{"compound": "ordered AlP₀.₅As₀.₅", "space_group": "Pmn2₁", "system": "under uniaxial strain of -1.2% in the [010] direction", "method": "GW (G0W0@HSE06)", "calculated smallest direct gap [eV]": 2.437}
{"compound": "Mn₅CoNi intermetallic", "space_group": "R3m", "system": "(0001) plane strained biaxially by -2%", "method": "DFT-r2SCAN", "lattice constant a [Å]": 2.395, "lattice constant c [Å]": 42.50, "density [g/cm³]": 9.258, "mean distance to the nearest neighbour [Å]": 2.395, "shortest distance from Co to its first shell of neighbours [Å]": 2.395, "longest distance from Co to its first shell of neighbours [Å]": 2.480}
{"compound": "sodium silver aluminum hydride NaAg₂AlH₆", "space_group": "Fm-3m", "method": "DFT-HSE06", "formation energy [eV per atom]": 0.35}
{"compound": "Ca2CdO3", "space_group": "P-3m1", "system": "on the lattice of Ca2MgO3", "method": "DFT (LDA)", "mean electron effective mass [electron masses]": 0.42}
{"compound": "ordered Ta₀.₁₂₅Nb₀.₈₇₅", "space_group": "I4/mmm", "method": "DFT-HSE06", "elastic constant C33 [GPa]": 262.4, "elastic constant C44 [GPa]": 20.45, "Poisson's ratio (Hill average)": 0.429, "longitudinal speed of sound in a polycrystal [km/s]": 4.795, "transverse speed of sound in a polycrystal [km/s]": 1.693, "elastic Debye temperature [K]": 219.1}
{"compound": "copper mercury scandium telluride CuHgScTe₃", "space_group": "Cm", "method": "DFT-PBEsol", "remark": "doubtful", "mean electron effective mass [electron masses]": 0.80}
{"compound": "cobalt silicide Co₃Si", "space_group": "P6₃/mmc", "method": "BEEF-vdW", "density of states within about 0.2 eV of the Fermi level [states/eV per atom]": 1.146}
{"compound": "RuRhNiIr intermetallic", "space_group": "Cmm2", "method": "BLYP", "remark": "doubtful: it includes the strain energy of another functional's geometry", "formation energy [eV per atom]": 0.36}